| formula | space group | method | remark | result |
|---|---|---|---|---|
| BiTi8O7(010) on a lead iodide (0001) [4H polytype] substrate | - | r²SCAN+rVV10 | - | shortest distance across 3.17 Å; interface dipole -0.486 eV |
| Nb3N2 | P6_322 | r²SCAN+rVV10 | - | bulk modulus 289 GPa |
| titanium carbide (100) on a tetragonal yttrium disilicide (001) substrate | - | r²SCAN+rVV10 | - | work of separation 2.25 J/m²; shortest distance across 1.81 Å; contact potential 0.123 eV |
| monolayer GeS on Al(111) | - | r²SCAN+rVV10 with HSE06 band edges | this method failed a lab check: a barrier's change between two contacts, against spectra | electron barrier 0.890 eV; hole barrier 1.51 eV |
| osmium(0001) bonded to tantalum carbide (110) (rock salt structure) | - | r²SCAN+rVV10 | - | contact angle 63.2 degrees; spacing 2.09 Å |
| sodium chloride (100)/silver chloride (100) heterointerface | - | r²SCAN+rVV10 with HSE06 band edges | - | valence offset (film less substrate) -1.84 eV; conduction offset (film less substrate) 2.48 eV |
| CoGa on In2AsP(110) | - | r²SCAN with HSE06 band edges | this method failed a lab check: a barrier's change between two contacts on one III–V crystal; this method failed a lab check: a barrier's change between two nitrides or other such compounds on Si or Ge | electron barrier -0.0475 eV; hole barrier 0.798 eV |
| scandium fluoride (100) on a bismuth oxychloride (001) substrate | - | r²SCAN+rVV10 | - | work of separation 0.428 J/m²; shortest distance across 2.52 Å; interface dipole 1.10 eV |